BeScON (space group Pca21)
functional: r2SCAN
Debye velocity vD: 6.35 km s⁻¹
maximum speed of sound in any direction: 10.68 km s⁻¹
slowest speed of sound in any crystal direction: 4.29 km s⁻¹
longitudinal acoustic impedance of the polycrystalline aggregate: 36.5 MRayl
Cahill's glass limit of the phonon thermal conductivity at 300 K: 1.69 W m⁻¹ K⁻¹

rubidium lead chloride Rb2PbCl6 (space group Fm-3m)
functional: r2SCAN
Debye velocity vD: 1.57 km s⁻¹
maximum speed of sound in any direction: 2.70 km s⁻¹
slowest speed of sound in any crystal direction: 1.19 km s⁻¹
longitudinal acoustic impedance of the polycrystalline aggregate: 9.2 MRayl
Cahill's glass limit of the phonon thermal conductivity at 300 K: 0.30 W m⁻¹ K⁻¹

Be3WMo2N6 (space group P3m1)
functional: r2SCAN
Debye velocity vD: 5.49 km s⁻¹
maximum speed of sound in any direction: 9.34 km s⁻¹
slowest speed of sound in any crystal direction: 4.26 km s⁻¹
longitudinal acoustic impedance of the polycrystalline aggregate: 64.8 MRayl
Cahill's glass limit of the phonon thermal conductivity at 300 K: 1.66 W m⁻¹ K⁻¹

barium titanium tantalum oxide Ba4TiTa3O12 (space group P4/mmm)
functional: r2SCAN
remark: metallic, and in good metals electrons carry most of the heat
Debye velocity vD: 3.98 km s⁻¹
maximum speed of sound in any direction: 6.64 km s⁻¹
slowest speed of sound in any crystal direction: 3.41 km s⁻¹
longitudinal acoustic impedance of the polycrystalline aggregate: 50.6 MRayl
Cahill's glass limit of the phonon thermal conductivity at 300 K: 1.11 W m⁻¹ K⁻¹

CoO2H (space group Pbcn)
functional: r2SCAN+rVV10
Debye velocity vD: 5.99 km s⁻¹
maximum speed of sound in any direction: 9.59 km s⁻¹
slowest speed of sound in any crystal direction: 4.95 km s⁻¹
longitudinal acoustic impedance of the polycrystalline aggregate: 52.8 MRayl
Cahill's glass limit of the phonon thermal conductivity at 300 K: 1.91 W m⁻¹ K⁻¹

CsPaSe3 (space group Pm-3m)
functional: r2SCAN
Debye velocity vD: 2.42 km s⁻¹
maximum speed of sound in any direction: 4.70 km s⁻¹
slowest speed of sound in any crystal direction: 1.79 km s⁻¹
longitudinal acoustic impedance of the polycrystalline aggregate: 23.9 MRayl
Cahill's glass limit of the phonon thermal conductivity at 300 K: 0.44 W m⁻¹ K⁻¹

Mg2Fe5Cu2CdAl6 (space group P4/mmm)
functional: r2SCAN+rVV10
remark: metallic, and in good metals electrons carry most of the heat
Debye velocity vD: 3.54 km s⁻¹
maximum speed of sound in any direction: 6.07 km s⁻¹
slowest speed of sound in any crystal direction: 2.46 km s⁻¹
longitudinal acoustic impedance of the polycrystalline aggregate: 30.6 MRayl
Cahill's glass limit of the phonon thermal conductivity at 300 K: 1.03 W m⁻¹ K⁻¹